When Ti4Ta2Mo (space group P-1) is calculated with DFT-r2SCAN, the plasma frequency is 3.60 eV, the rms Fermi velocity is 2.61 ×10⁵ m/s, the resistivity times mean free path is 10.6 ×10⁻¹⁶ Ω m², the lowest plasma frequency is 3.28 eV, the highest plasma frequency is 4.10 eV and the resistivity times mean free path along best axis is 8.22 ×10⁻¹⁶ Ω m².

When Rb5PdAs2 (space group P63/mmc) is calculated with r2SCAN+rVV10, the plasma frequency is 0.48 eV, the rms Fermi velocity is 1.20 ×10⁵ m/s, the resistivity times mean free path is 267 ×10⁻¹⁶ Ω m², the lowest plasma frequency is 0.18 eV, the highest plasma frequency is 0.58 eV and the resistivity times mean free path along best axis is 188 ×10⁻¹⁶ Ω m².

We ran DFT-r2SCAN on WMoFeB2 (space group Imm2) and found that its plasma frequency is 3.24 eV, its rms Fermi velocity is 3.34 ×10⁵ m/s, its resistivity times mean free path is 16.8 ×10⁻¹⁶ Ω m², its lowest plasma frequency is 2.94 eV, its highest plasma frequency is 3.48 eV and its resistivity times mean free path along best axis is 14.7 ×10⁻¹⁶ Ω m².

We ran DFT-r2SCAN on YbPdSn (space group P-62m) and found that its plasma frequency is 2.99 eV, its rms Fermi velocity is 2.56 ×10⁵ m/s, its resistivity times mean free path is 16.2 ×10⁻¹⁶ Ω m², its lowest plasma frequency is 2.69 eV, its highest plasma frequency is 3.52 eV and its resistivity times mean free path along best axis is 13.8 ×10⁻¹⁶ Ω m².